Calculated properties

hexagonal gallium nitride, gallium-site iron neighboring a nitrogen interstitial, charge -1, spin 3/2, about Cs symmetry, nucleus: Fe with 5 N at 1.91 to 2.10 Å, part of the defect and with the most spin by HSE (remark: transition-metal guests' couplings missed their lab check; the orbital term is left out, and may be large) -> principal component of the ⁵⁷Fe hyperfine tensor (smallest in absolute value) -3.06 MHz, ⁵⁷Fe principal HFCC (middle of the three by magnitude) -10.8 MHz, largest-magnitude principal value of the ⁵⁷Fe hyperfine tensor -29.3 MHz, core-polarization contribution to the ⁵⁷Fe isotropic hyperfine coupling constant -33.0 MHz
MgO (Fm-3m), Fe on Mg's site, charge 0, spin 2, about C2h symmetry, nucleus: Fe with 6 O at 2.12 to 2.15 Å, part of the defect and with the most spin by HSE (remark: transition-metal guests' couplings missed their lab check; the orbital term is left out, and may be large) -> principal component of the ⁵⁷Fe hyperfine tensor (smallest in absolute value) -9.49 MHz, ⁵⁷Fe principal HFCC (middle of the three by magnitude) -26.8 MHz, largest-magnitude principal value of the ⁵⁷Fe hyperfine tensor -26.8 MHz, core-polarization contribution to the ⁵⁷Fe isotropic hyperfine coupling constant -31.0 MHz